First-principles data

rev-vdW-DF2 gives H2O* on O-precovered Ir(111), 5.8 O nm⁻² (surface cell area 1.03 nm²) a closest O(ads)–Ir(surf) contact of 2.25 Å and an O–H bond distance in the adsorbate of 0.98 Å.